{"formula": "Ga3PtTa2", "sg": "R-3m, no. 166", "case": "with the lattice vectors of Ta2PtCu3", "xc": "DFT (r2SCAN)", "minimum optical phonon frequency ω_min at the Γ point (imaginary modes negative) [cm⁻¹]": 58.87}
{"formula": "Ge2S3", "sg": "R-3, no. 148", "xc": "r2SCAN+rVV10", "minimum optical phonon frequency ω_min at the Γ point (imaginary modes negative) [cm⁻¹]": 89.29}